Computed values

| formula | case | functional | remark | result |
|---|---|---|---|---|
| dissociation of adsorbed Ir(cyclo[CCH2CH2CHCHCH2CH2CH]) into adsorbed Ir and adsorbed cyclo[CCH2CH2CHCHCH2CH2CH] on Ir(211) precovered with 3.7 O per square nanometre | in-plane cell area 1.09 nm² | rev-vdW-DF2 | this method puts whole depositions too far uphill | reaction energy (each species adsorbed separately) 0.98 eV |
| bare siloxane-terminated α-quartz SiO2(0001) | reaction H2 → H* + H* (dissociative adsorption), in-plane supercell area of 1.44 nm² | HSE06-D3(BJ)//r2SCAN+rVV10 with a CCSD(T) cluster correction | not checked against measurements; another bond may react more easily; may be largely strain | reaction energy (from the separated reactants to the product) 2.54 eV |
| decomposition of surface-bound BF3 to surface-bound BF2 and fluorine adatom on Rh(100) | - | optB88-vdW//rev-vdW-DF2 | not checked against measurements | reaction energy (each species adsorbed separately) 0.56 eV |
| reaction Al(N(CH3)2)I2* → AlI2* + N(CH3)2* on Al/Cu-terminated θ-CuAl2(101) | - | optB88-vdW//rev-vdW-DF2 | this method puts whole depositions too far uphill | reaction energy (each species adsorbed separately) 0.45 eV |
| the reaction H2O* → OH* + H* on Ru(10-15) precovered with 0.6 cymene per nm² | 1.69 nm² cell, cymene: p-cymene | r2SCAN+rVV10//rev-vdW-DF2 | not checked against measurements; the search may have missed a lower arrangement of the layer | reaction energy (each species adsorbed separately) -1.00 eV |
| elementary step Al(CH3)ClI* → AlClI* + CH3* on the Al-terminated D0₂₃-ZrAl3(110) slab | - | rev-vdW-DF2 | this method puts whole depositions too far uphill | reaction energy (each species adsorbed separately) 0.20 eV |